Calculated properties

Within HISS, a Ge dangling bond (backed by three Ge) near the interface of Al2O3 on Ge(001) (0.7 Å into the Ge from interface 1, the upper (001) face of Ge against Al2O3, total charge 0, reaction: Ge-H → bare Ge + H on a nearby anion) (remark: one path at one site in one model; not checked against measurements) is found to have a forward barrier of 0.13 eV, a reverse barrier of 1.37 eV and a reaction energy (final less initial state) of -1.24 eV.

Within HSE, a threefold-coordinated Ga atom with one dangling bond and three As neighbours, near the interface between Al₂O₃ and In₀.₅Ga₀.₅As(110) (0.8 Å into the In0.5Ga0.5As from interface 2, the lower (110) face of In0.5Ga0.5As against Al2O3, total charge +1, reaction: Ga-H + H in a bond of the channel → bare Ga + H2) (remark: one path at one site in one model; the bonds that change differ from those named; not checked against measurements) is found to have a forward barrier of 0.93 eV, a reverse barrier of 1.20 eV and a reaction energy (final less initial state) of -0.27 eV.

Within r²SCAN, a C dangling bond back-bonded to three Si atoms near the interface of SiO₂ on the polar faces of 4H-SiC (model 2) (0.8 Å into the 4H-SiC from interface 2, the C face, (000-1), of 4H-SiC against SiO2, total charge 0, reaction: C• + H2 → C-H + H) (remark: one path at one site in one model; the start is hardly a minimum; the same calculation in HSE06 missed its lab check) is found to have a forward barrier of 0.02 eV and a reaction energy (final less initial state) of -0.10 eV.

V_O near the SiO₂/Si₀.₅Ge₀.₅(001) interface, Si₀.₅Ge₀.₅ strained to Si (0.1 Å into the amorphous SiO2 from interface 1, total charge +1, reaction: among the atoms of Si-H-Si, a step that breaks Si-H and forms Si-Si and O-H) was studied in r²SCAN (remark: one path at one site in one model; a more direct path may be much lower; more than one step, with one saddle converged; not checked against measurements), where its forward barrier equals 1.88 eV and its reverse barrier equals 1.02 eV.

Within r²SCAN, a three-coordinated Si dangling-bond site (all three neighbours O) near the interface of SiO₂ on a Si(001) substrate, interface model 2 (2.6 Å into the amorphous SiO2 from interface 1, total charge 0, reaction: Si-H + H2S → Si-SH + H2) (remark: one path at one site in one model; not checked against measurements) is found to have a forward barrier of 2.51 eV, a reverse barrier of 2.26 eV and a reaction energy (final less initial state) of 0.25 eV.

Within r2SCAN+rVV10, near-interface V_O, amorphous Al₂O₃ on 1L MoS₂ (3.7 Å into the amorphous Al2O3 from interface 1, total charge +1, reaction: H in the O vacancy → the vacancy + H on a nearby anion) (remark: one path at one site in one model; not checked against measurements) is found to have a forward barrier of 3.05 eV, a reverse barrier of 0.22 eV and a reaction energy (final less initial state) of 2.83 eV.

Within HISS, an intact Si-O bond near the interface of m-HfO₂(001) on amorphous SiO₂ (0.6 Å into the amorphous SiO2 from interface 2, total charge 0, reaction: Si-O + H2 → Si-H + H-O) (remark: one path at one site in one model; the bonds that change differ from those named; not checked against measurements) is found to have a forward barrier of 3.15 eV, a reverse barrier of 1.03 eV and a reaction energy (final less initial state) of 2.12 eV.

a Ge dangling bond (backed by two Ge and one O) near the interface of GeO2 on Ge(001) (0.9 Å into the Ge from interface 1, total charge 0, reaction: among the atoms of Ge-Cl + H2O, a step that breaks Ge-Cl and O-H and forms Ge-O, Ge-Cl, Ge-O and O-H) was studied in HISS (remark: one path at one site in one model; a more direct path may be much lower; may include a change elsewhere in the stack; not checked against measurements), where its forward barrier equals 0.80 eV and its reverse barrier equals 0.78 eV.